Simulation summary

Task: estimate the DFT-r2SCAN result for Cd3BeS4 in I-42m.
Answer: vib. free energy (50 K) 41 meV per atom, vib. free energy (100 K) 37 meV per atom, vib. free energy (200 K) 19 meV per atom, vib. free energy (298 K) -9 meV per atom, vib. free energy (600 K) -133 meV per atom and vib. free energy (1000 K) -357 meV per atom

Q: What does DFT-r2SCAN give for Ca6NbO8 in Fm-3m?
A: The vib. free energy (50 K) is 56 meV per atom, the vib. free energy (100 K) is 55 meV per atom, the vib. free energy (200 K) is 47 meV per atom, the vib. free energy (298 K) is 31 meV per atom, the vib. free energy (600 K) is -58 meV per atom and the vib. free energy (1000 K) is -233 meV per atom.

Task: estimate the DFT-r2SCAN result for ZrFeSi in Pnma.
Answer: vib. free energy (50 K) 44 meV per atom, vib. free energy (100 K) 43 meV per atom, vib. free energy (200 K) 31 meV per atom, vib. free energy (298 K) 9 meV per atom, vib. free energy (600 K) -97 meV per atom and vib. free energy (1000 K) -296 meV per atom

Q: What does r2SCAN+rVV10 give for NbOI2 in C2?
A: The vib. free energy (50 K) is 36 meV per atom, the vib. free energy (100 K) is 31 meV per atom, the vib. free energy (200 K) is 10 meV per atom, the vib. free energy (298 K) is -21 meV per atom, the vib. free energy (600 K) is -158 meV per atom and the vib. free energy (1000 K) is -398 meV per atom.

Q: What does DFT-r2SCAN give for SrSi6N8 in Imm2?
A: The vib. free energy (50 K) is 104 meV per atom, the vib. free energy (100 K) is 103 meV per atom, the vib. free energy (200 K) is 98 meV per atom, the vib. free energy (298 K) is 88 meV per atom, the vib. free energy (600 K) is 29 meV per atom and the vib. free energy (1000 K) is -100 meV per atom.

Q: What does r2SCAN+U give for BaFe(BO3)2 in P-1?
A: The vib. free energy (50 K) is 90 meV per atom, the vib. free energy (100 K) is 88 meV per atom, the vib. free energy (200 K) is 79 meV per atom, the vib. free energy (298 K) is 63 meV per atom, the vib. free energy (600 K) is -17 meV per atom and the vib. free energy (1000 K) is -174 meV per atom.

Q: What does r2SCAN+rVV10 give for CrPSeS3 in C2/m?
A: The vib. free energy (50 K) is 48 meV per atom, the vib. free energy (100 K) is 46 meV per atom, the vib. free energy (200 K) is 32 meV per atom, the vib. free energy (298 K) is 10 meV per atom, the vib. free energy (600 K) is -97 meV per atom and the vib. free energy (1000 K) is -298 meV per atom.

Task: estimate the r2SCAN+rVV10 result for Bi3ScS6 in R-3.
Answer: vib. free energy (50 K) 30 meV per atom, vib. free energy (100 K) 24 meV per atom, vib. free energy (200 K) 2 meV per atom, vib. free energy (298 K) -30 meV per atom, vib. free energy (600 K) -173 meV per atom and vib. free energy (1000 K) -422 meV per atom

Task: estimate the DFT-r2SCAN result for Li4P2O7 (tetralithium diphosphate) in P-1.
Answer: vib. free energy (50 K) 94 meV per atom, vib. free energy (100 K) 93 meV per atom, vib. free energy (200 K) 87 meV per atom, vib. free energy (298 K) 75 meV per atom, vib. free energy (600 K) 9 meV per atom and vib. free energy (1000 K) -131 meV per atom

Task: estimate the r2SCAN+U result for spinel zinc iron oxide.
Answer: vib. free energy (50 K) 65 meV per atom, vib. free energy (100 K) 64 meV per atom, vib. free energy (200 K) 56 meV per atom, vib. free energy (298 K) 41 meV per atom, vib. free energy (600 K) -41 meV per atom and vib. free energy (1000 K) -207 meV per atom

Task: estimate the DFT-r2SCAN result for Sr2SnIrO6 in P21/c.
Answer: vib. free energy (50 K) 57 meV per atom, vib. free energy (100 K) 55 meV per atom, vib. free energy (200 K) 44 meV per atom, vib. free energy (298 K) 24 meV per atom, vib. free energy (600 K) -73 meV per atom and vib. free energy (1000 K) -259 meV per atom

Task: estimate the r2SCAN+rVV10 result for Ba3OSe2 in C2/c.
Answer: vib. free energy (50 K) 22 meV per atom, vib. free energy (100 K) 15 meV per atom, vib. free energy (200 K) -14 meV per atom, vib. free energy (298 K) -53 meV per atom, vib. free energy (600 K) -218 meV per atom and vib. free energy (1000 K) -497 meV per atom

Q: What does DFT-r2SCAN give for Y2Mo3O12 in Pba2?
A: The vib. free energy (50 K) is 70 meV per atom, the vib. free energy (100 K) is 68 meV per atom, the vib. free energy (200 K) is 56 meV per atom, the vib. free energy (298 K) is 37 meV per atom, the vib. free energy (600 K) is -58 meV per atom and the vib. free energy (1000 K) is -237 meV per atom.

Task: estimate the DFT-r2SCAN result for Mg2Ta2O7 in P-1.
Answer: vib. free energy (50 K) 72 meV per atom, vib. free energy (100 K) 70 meV per atom, vib. free energy (200 K) 61 meV per atom, vib. free energy (298 K) 45 meV per atom, vib. free energy (600 K) -39 meV per atom and vib. free energy (1000 K) -205 meV per atom

Q: What does DFT-r2SCAN give for S-MgCuAl2?
A: The vib. free energy (50 K) is 40 meV per atom, the vib. free energy (100 K) is 38 meV per atom, the vib. free energy (200 K) is 25 meV per atom, the vib. free energy (298 K) is 1 meV per atom, the vib. free energy (600 K) is -112 meV per atom and the vib. free energy (1000 K) is -320 meV per atom.

Task: estimate the DFT-r2SCAN result for Ba3LaInO6 in R-3c.
Answer: vib. free energy (50 K) 41 meV per atom, vib. free energy (100 K) 38 meV per atom, vib. free energy (200 K) 22 meV per atom, vib. free energy (298 K) -4 meV per atom, vib. free energy (600 K) -123 meV per atom and vib. free energy (1000 K) -340 meV per atom